{"formula": "[VO(O2)2(OH)]²⁻ in aqueous solution", "case": "roughly pentagonal pyramidal, singlet, ligand bound by 4 O; ligand, in any protonation state: peroxide", "xc": "ωB97M-V/SMD//B3LYP-D4 with no outer waters", "V IAO atomic charge [e]": 1.36, "average charge of one O2 ligand from intrinsic atomic orbital analysis [e]": -1.04, "q_IAO(O_oxo) [e]": -0.68, "IAO partial charge of the OH ligand [e]": -0.60, "IAO charge on the most positive H [e]": 0.371}
{"formula": "VO(NH3)(H2O)4²⁺ (aq)", "case": "octahedral, S = 1/2", "xc": "ωB97M-V/SMD//B3LYP-D4 with no outer waters", "V IAO atomic charge [e]": 1.43, "intrinsic atomic orbital charge on the ammonia ligand [e]": 0.28, "average net charge per water ligand from IAO population analysis [e]": 0.18, "q_IAO(O_oxo) [e]": -0.45, "IAO charge on the most positive H [e]": 0.453, "Nα − Nβ on V": 1.16}
{"formula": "[VO2(C6H5O2)(OH)]- in aqueous media", "case": "tetrahedral, singlet, ligand bound by 1 phenolic O, protonated at phenolic O; ligand, in any protonation state: catecholate", "xc": "ωB97M-V/SMD//B3LYP-D4 with no outer waters", "V IAO atomic charge [e]": 1.42, "intrinsic atomic orbital charge on the catecholate ligand [e]": -0.52, "mean IAO charge per oxido ligand [e]": -0.73, "IAO partial charge of the OH ligand [e]": -0.45, "IAO charge on the most positive H [e]": 0.411}
{"formula": "[VOF(OH)(H2O)3]+ in aqueous media", "case": "distorted octahedral, S = 0", "xc": "ωB97M-V/SMD//B3LYP-D4 with no outer waters", "V IAO atomic charge [e]": 1.54, "partial charge of the coordinated fluorine atom in the intrinsic atomic orbital basis [e]": -0.49, "average net charge per water ligand from IAO population analysis [e]": 0.18, "IAO partial charge of the OH ligand [e]": -0.23, "q_IAO(O_oxo) [e]": -0.35, "IAO charge on the most positive H [e]": 0.453}
{"formula": "water-solvated [VOCl2(OH)(H2O)2] complex", "case": "distorted octahedral, S = 0", "xc": "ωB97M-V/SMD//B3LYP-D4 with no outer waters", "V IAO atomic charge [e]": 1.31, "mean q_IAO per Cl ligand [e]": -0.49, "q_IAO(O_oxo) [e]": -0.35, "average net charge per water ligand from IAO population analysis [e]": 0.13, "IAO partial charge of the OH ligand [e]": -0.23, "IAO charge on the most positive H [e]": 0.435}
{"formula": "water-solvated [VO2(C2H4NO2)(H2O)] complex", "case": "distorted trigonal bipyramidal, singlet, ligand bound by 1 amine N and 1 carboxyl O; ligand, in any protonation state: glycinate", "xc": "ωB97M-V/SMD//B3LYP-D4 with no outer waters", "V IAO atomic charge [e]": 1.40, "intrinsic atomic orbital charge on the glycinate ligand [e]": -0.37, "mean IAO charge per oxido ligand [e]": -0.62, "IAO charge on the water ligand [e]": 0.21, "IAO charge on the most positive H [e]": 0.450}
{"formula": "aqueous [VO(O2)(OH)(H2O)3]", "case": "distorted pentagonal bipyramidal, singlet, ligand bound by 2 O; ligand, in any protonation state: peroxide", "xc": "ωB97M-V/SMD//B3LYP-D4 with no outer waters", "V IAO atomic charge [e]": 1.41, "IAO charge on the O2 ligand [e]": -0.85, "q_IAO(O_oxo) [e]": -0.49, "IAO partial charge of the OH ligand [e]": -0.50, "average net charge per water ligand from IAO population analysis [e]": 0.14, "IAO charge on the most positive H [e]": 0.434}
{"formula": "[VO2Cl(OH)]- in aqueous media", "case": "tetrahedral coordination, spin singlet", "xc": "ωB97M-V/SMD//B3LYP-D4 with no outer waters", "V IAO atomic charge [e]": 1.32, "partial charge of the coordinated chlorine atom in the intrinsic atomic orbital basis [e]": -0.53, "mean IAO charge per oxido ligand [e]": -0.69, "IAO partial charge of the OH ligand [e]": -0.42, "IAO charge on the most positive H [e]": 0.412}